Calculated properties

Calculations on a (0001) slab of Lu<sub>2</sub>O<sub>3</sub> (lutetia) (R-3c, #167) (9.8 Å thick) with HSE06 yield a calculated band gap of 3.30 eV. As measured, bulk Lu2O3 (Ia-3) has a band gap of 5.5 eV.

Calculations on BaBiAgSSe<sub>2</sub> (Cmcm, #63) with PBEsol yield an average electron effective mass of 0.29 mₑ.

Calculations on a (110) slab of RhNiCuZn (F-43m, #216) (10.2 Å thick) with HSE06 yield a calculated band gap of 0.00 eV.

With PET-MAD-S 1.6+D3(BJ) (machine-learned potential), we obtain for a (11-20) slab of ZnAlPS (R3m, #160) (9.6 Å thick) an E<sub>surf</sub> of 0.94 J m⁻².

Calculations on the Sr<sub>La</sub> defect (site 2 of 2) in La<sub>2</sub>YScO<sub>6</sub> (Pm, #6) (1/8 substitution) with PBEsol yield a calculated widest band gap in the vicinity of the Fermi level of 3.794 eV and a calculated energy gap between occupied and unoccupied states of 0.000 eV.

With r²SCAN+SOC, we obtain for a neutral Mo-on-Ta antisite in TaNb2W4Mo (Pmmm) (32-atom cell, from the pure elements) a formation energy E<sub>f</sub> of -0.03 eV.

With BEEF-vdW, we obtain for the Hf<sub>Ca</sub> defect in CaFe<sub>2</sub>Ni<sub>3</sub> (P6/mmm, #191) (1/6 substitution) (remark: doubtful: it includes the strain energy of another functional's geometry) a ΔE<sub>sub</sub> of -0.08 eV.

Calculations on Al3GaSi2O10 (Cm) with r2SCAN yield an average electron effective mass of 0.47 mₑ.